First-principles data

When AgAuTe$_2$ in Immm is calculated with r2SCAN+rVV10, the reflectance at 450 nm is 39 %, the reflectance at 550 nm is 42 %, the reflectance at 633 nm is 44 % and the reflectance at 650 nm is 44 %. When C14H26N2O8 in C2 is calculated with r2SCAN+rVV10, the E$_{hull}$ is 109 meV atom⁻¹, the cohesive energy per atom is 4.51 eV atom⁻¹ and the density ρ is 1.42 g/cc.